Computed values

In$_{0.4375}$Ga$_{0.5625}$As$_{0.9375}$Sb$_{0.0625}$–Al$_{0.5625}$Ga$_{0.4375}$As$_{0.375}$Sb$_{0.625}$ heterointerface, coherently strained to (001)-oriented InP
functional: HSE06 + spin-orbit coupling
conduction band lineup (Al$_{0.5625}$Ga$_{0.4375}$As$_{0.375}$Sb$_{0.625}$ measured from In$_{0.4375}$Ga$_{0.5625}$As$_{0.9375}$Sb$_{0.0625}$): 1.03 eV
valence band lineup (In$_{0.4375}$Ga$_{0.5625}$As$_{0.9375}$Sb$_{0.0625}$ measured from Al$_{0.5625}$Ga$_{0.4375}$As$_{0.375}$Sb$_{0.625}$): -0.204 eV
computed band gap of In$_{0.4375}$Ga$_{0.5625}$As$_{0.9375}$Sb$_{0.0625}$: 0.539 eV
computed band gap of Al$_{0.5625}$Ga$_{0.4375}$As$_{0.375}$Sb$_{0.625}$: 1.37 eV

ZnCdSe (Zn fraction 0.3125)–ZnMgSe (Zn fraction 0.125) heterointerface, coherently strained to (001)-oriented InP
functional: HSE06 + spin-orbit coupling
conduction band lineup (Zn$_{0.125}$Mg$_{0.875}$Se measured from Zn$_{0.3125}$Cd$_{0.6875}$Se): 0.940 eV
valence band lineup (Zn$_{0.3125}$Cd$_{0.6875}$Se measured from Zn$_{0.125}$Mg$_{0.875}$Se): 0.800 eV
computed band gap of Zn$_{0.3125}$Cd$_{0.6875}$Se: 1.56 eV
computed band gap of Zn$_{0.125}$Mg$_{0.875}$Se: 3.30 eV